Simulation summary

P at the Σ5 (310)[001] symmetric tilt grain boundary of Cu (fcc), substituting for Cu, 4.95 solute atoms per nm² by DFT-r2SCAN -> shortest P-Cu distance 2.25 Å, Bader charge of the P solute -0.54 e, expansion normal to the boundary, relative to the clean one 0.05 Å
reaction of adsorbed Al(CH$_{3}$)$_{3}$ with adsorbed WCl$_{5}$ to form adsorbed Al(CH$_{3}$)$_{3}$Cl and WCl$_{4}$ on W(110) by harmonic transition-state theory on r2SCAN+rVV10//rev-vdW-DF2 (remark: the same calculation in rev-vdW-DF2 missed its lab check on barriers; only an estimate, as no saddle converged) -> log10 of the forward rate constant in s⁻¹ (200 °C, per site at unit coverages) 10.3, log10 of the forward rate constant in s⁻¹ (300 °C, per site at unit coverages) 10.8, log10 of the forward rate constant in s⁻¹ (400 °C, per site at unit coverages) 11.2
a-SiO$_{2}$ with an OH site density of 4.1 sites/nm², reaction O-H* + Hf(NMe2)4 → O-Hf(NMe2)3* + HNMe2 (Hf(NMe2)4 = tetrakis(dimethylamido)hafnium) at a full inhibitor layer of CF3COOH (bound by CF3COOH + OH* → C2O2F3* + H2O; 3.4 per nm²), less one molecule per cell,, 1.45 nm² cell by rev-vdW-DF2//r2SCAN+rVV10 (remark: not checked against measurements; one patch of a glass that a learned potential made; the slab has a lower form) -> reaction energy (from the separated reactants to the adsorbed products) -1.35 eV, reaction energy (from the separated reactants to the separated products) -1.02 eV
the gas-phase dissociation NbF5(C2H4)⁺ (in loosely held pieces) → NbF5⁺ + C2H4 by ωB97M-V//ωB97X-D3(BJ) (remark: not checked against measurements; DFT may falsely share the charge between the ion's pieces) -> dissociation energy at 0 K 3.52 eV
the gas-phase dissociation AuCl(NH3)⁻ (in loosely held pieces) → AuCl⁻ + NH3 by ωB97M-V//ωB97X-D3(BJ) (remark: not checked against measurements) -> dissociation energy at 0 K 0.28 eV
MeCpH adsorbed on Ru(0001), MeCpH: 1-methylcyclopentadiene by detailed balance with unit sticking on RPBE//rev-vdW-DF2 (remark: the same calculation in rev-vdW-DF2 missed its lab check on binding energies) -> log10 of the desorption rate constant in s⁻¹ (200 °C) 11.5, log10 of the desorption rate constant in s⁻¹ (300 °C) 12.7, log10 of the desorption rate constant in s⁻¹ (400 °C) 13.5
ZnO (P63mc) with Ge on 1.39% of the Zn sites (5.9×10²⁰ cm⁻³), periodic array of neutral dopants, at the undoped r2SCAN lattice, no spin-orbit coupling by DFT-r2SCAN (remark: not checked against measurements) -> Fermi level above the conduction band edge (undoped host with as many electrons in rigid bands) 1.216 eV, density of states at the Fermi level (undoped host with as many electrons in rigid bands) 2e+21 per eV per cm³
AbA BaB AbA BaB AbA-stacked 5-layer WSe$_{2}$, sites lettered from the bottom, anions in capitals by optB86b-vdW (remark: not checked against measurements) -> valence band maximum relative to the vacuum above -5.057 eV, conduction band minimum relative to the vacuum above -4.004 eV
OH-terminated a-MoO$_{3}$ (4.1 OH/nm²) as a model for molybdenum native oxide, tricarbonyl(trimethylenemethane)ruthenium adsorbed, 1.46 nm² cell, gas at 10 Pa by transition-state theory on optB88-vdW//r2SCAN+rVV10 (remark: not checked against measurements; one patch of a glass that a learned potential made) -> log10 of the equilibrium fractional coverage by the intact molecule, ignoring reactions (250 °C) -5.4
amorphous InGaZnO$_{4}$ with a low mass density of 4.75 g cm⁻³, In atom (bonded to 5 O at 2.04 to 2.29 Å), defect-free, quenched sample 7 by r2SCAN with semicore states (remark: such values missed their lab check, which had only other elements; a learned potential made the glass; the sign means little, as η is near 1) -> quadrupole coupling C_Q of ¹¹⁵In 173 MHz
reaction Co(Cp)* → Co(cyclo[CCHCHCHCH])* + H* on Si-terminated CoSi2(111) precovered with 2.0 Co(Cp) per nm², 1.49 nm² cell by optB88-vdW//rev-vdW-DF2 (remark: the same calculation in rev-vdW-DF2 missed its lab check on clean surfaces' barriers; only an estimate, as no saddle converged; the clean surface's cell may differ in width; it binds differently on the clean surface) -> energy of the transition state less that on the clean surface, both relative to the gas 0.23 eV
bare ($\bar{1}$11) surface of monoclinic ZrO$_{2}$, C atom (bonded to 3 H and C) of intact adsorbed acetic acid, coverage 0.75 per nm² by r2SCAN ΔSCF on r2SCAN+rVV10 geometries (remark: not checked against measurements; at best metastable, as a reacted form is lower) -> core-level C 1s binding-energy shift (relative to C bonded to 3 H and C in gaseous AcOH) -1.33 eV, initial-state part of the C 1s shift (relative to C bonded to 3 H and C in gaseous AcOH) 0.08 eV, final-state (screening) part of the C 1s shift (relative to C bonded to 3 H and C in gaseous AcOH) -1.41 eV
gaseous methoxo(methyl)bis(methylcyclopentadienyl)hafnium (Hf(MeCp)2Me(OMe)), C atom (bonded to 3 H and O), isolated molecule by HSE06 ΔSCF on r2SCAN+rVV10 geometries (remark: its lab check passed, but lacked some of these elements) -> core-level C 1s binding energy (from the vacuum level, calibrated to one measured line) 291.71 eV, core-level C 1s binding-energy shift (relative to C bonded to 4 H in gaseous CH4) 0.87 eV
Ta$_{2}$Si in #140, chlorine at an interstitial site by DFT-r2SCAN -> relaxation volume (192-site supercell) 21.3 Å³, distance from the defect atom to the nearest Ta atom 2.23 Å, Bader charge of the Cl defect atom -1.04 e
Al-doped rutile TiO$_{2}$ with 2 Al replacing Ti and 1 O vacancy per 16 formula units, lowest arrangement found, (110) film strained 50% of the way to the lattice of SnO2, space group Cm by r2SCAN+rVV10 (remark: not checked against measurements; the rutile cell can't hold a distortion that may lower it; for one orientation of the dopants) -> share of O in the valence band edge 0.99, share of Ti in the conduction band edge 0.94, share of O in the conduction band edge 0.05
amorphous In-Ga-Zn oxide (In:Ga:Zn = 3:1:2), O atom (neighbours In at 2.11 Å (which has 6 O), In at 2.17 Å (6 O), In at 2.19 Å (5 O), Zn at 2.23 Å (5 O)), defect-free, quenched sample 3, 1 eV broadening, energy scale calibrated to ZnO's measured peak by r2SCAN with half a core hole (remark: such values missed their lab check; a learned potential made the glass) -> onset of the O K-edge absorption (where the cross-section reaches 0.25 Mb) 531.04 eV, centroid of the O K-edge absorption (over 528 to 548 eV) 538.41 eV, peak energy of the O K-edge absorption (1st of 4 peaks) 533.2 eV, peak energy of the O K-edge absorption (2nd of 4 peaks) 535.7 eV, peak energy of the O K-edge absorption (3rd of 4 peaks) 537.7 eV, peak energy of the O K-edge absorption (4th of 4 peaks) 540.4 eV